Computed values

Q: What does r2SCAN+U give for the (10-14) surface of KCrO2 in R-3m (ending in O over KCr, from the bulk band edges)?
A: The ionization potential (IP) is 3.0 eV.

Q: What does r2SCAN meta-GGA give for the (102) face of ZnTiN<sub>2</sub> in I-42d (outermost layer ZnTiN<sub>2</sub>, subsurface ZnTiN<sub>2</sub>, from the bulk band edges)?
A: The ionization potential (IP) is 4.8 eV.

Task: estimate the r2SCAN meta-GGA result for the (10-1) face of CuMg<sub>2</sub>V<sub>2</sub>O<sub>8</sub> in P2<sub>1</sub>/c (outermost layer O, subsurface O and O, from the bulk band edges).
Answer: ionization potential (IP) 7.4 eV

Q: What does r2SCAN meta-GGA give for the (100) face of CsBC<sub>3</sub>BrF<sub>9</sub> in P2<sub>1</sub>3 (outermost layer F, subsurface 2 F, F and CF, from the bulk band edges)?
A: The ionization potential (IP) is 7.8 eV.

Task: estimate the r2SCAN+rVV10 result for the (010) face of CsSeCN in Pnma (outermost layer CsSeCN, subsurface CsSeCN, from the bulk band edges).
Answer: ionization potential (IP) 5.3 eV

Q: What does r2SCAN meta-GGA give for the (11-1) face of M-YTaO<sub>4</sub> in C2/c (outermost layer O, subsurface Y, from the bulk band edges)?
A: The ionization potential (IP) is 5.7 eV.

Q: What does HSE06 hybrid DFT give for the (11-24) face of NiAs-type BaO in P6<sub>3</sub>/mmc (outermost layer BaO, subsurface BaO, from the bulk band edges)?
A: The ionization potential (IP) is 3.8 eV.
Measurements on BaO (Fm-3m) find an ionisation energy of 5 eV (photoemission threshold).

Q: What does HSE06 hybrid DFT give for the (010) surface of Na2S2O7 in P-1 (ending in O over O and Na, from the bulk band edges)?
A: The ionization potential (IP) is 8.9 eV.

Q: What does r2SCAN+rVV10 give for the (0001) surface of Cs3Bi2Br9 in P-3m1 (ending in CsBr3 over Bi, from the bulk band edges)?
A: The ionization potential (IP) is 6.2 eV.

Task: estimate the r2SCAN+U result for the (01-12) face of Sr<sub>3</sub>Mn<sub>2</sub>O<sub>8</sub> in R-3m (outermost layer O, subsurface Sr, O and Mn, from the bulk band edges).
Answer: ionization potential (IP) 5.3 eV

Q: What does r2SCAN meta-GGA give for the (010) face of Sr<sub>2</sub>SnO<sub>4</sub> in Cmce (outermost layer O, subsurface Sr, from the bulk band edges)?
A: The ionization potential (IP) is 4.5 eV.

Q: What does r2SCAN meta-GGA give for the (100) surface of rock-salt CsF in Fm-3m (ending in CsF over CsF, from the bulk band edges)?
A: The ionization potential (IP) is 5.9 eV.

Task: estimate the HSE06 hybrid DFT result for the (103) surface of Sr3Cu2Sc2O5S2 in I4/mmm (ending in ScO (out of CuScO2) over O, from the bulk band edges).
Answer: ionization potential (IP) 4.0 eV

Task: estimate the HSE06 hybrid DFT result for the (120) face of Ta<sub>9</sub>VO<sub>25</sub> in I-4 (outermost layer O, subsurface O, O and O, from the bulk band edges).
Answer: ionization potential (IP) 8.9 eV

Task: estimate the r2SCAN meta-GGA result for the (-112) face of Gd<sub>3</sub>NbO<sub>7</sub> in P-1 (outermost layer O, subsurface O and O, from the bulk band edges).
Answer: ionization potential (IP) 6.3 eV

Q: What does r2SCAN meta-GGA give for the (110) face of SrHfO<sub>3</sub> in Cmcm (outermost layer 2 O, subsurface O, from the bulk band edges)?
A: The ionization potential (IP) is 6.4 eV.